formula & method & remark & result \\
\hline
melt-quenched amorphous Hf–Nb–Ta–O (19.8 at.% Hf, 7.8 at.% Nb, 3.8 at.% Ta and 68.6 at.% O) & r²SCAN with HSE06's shift & a learned potential made the glass & calculated Tauc gap energy E$_{T}$ 4.41 eV; refractive index at 633 nm 2.144 \\
melt-quenched amorphous Si–Sr–O–N (36.9 at.% Si, 1.9 at.% Sr, 31.8 at.% O and 29.3 at.% N) & r²SCAN+rVV10 & a learned potential made the glass & density 2.809 g/cm^3; elastic modulus 147 GPa; mean coordination of the cations 4.18; average bond distance 1.785 Å; E$_{form}$ -1.98 eV per atom \\